Crystal	Space group	Theory	Lowest Γ-point optical phonon frequency across both magnetic orders [cm^-1]	Γ-point spin-phonon shift [cm^-1]
ilmenite-type NiMnO3	R-3	r²SCAN+U	196	26
BaSm₂NiO₅	Immm	r²SCAN+U	10	76
rock-salt manganese monoxide	-	r²SCAN+U	256	17
zincochromite (zinc chromite)	-	r²SCAN+U	183	46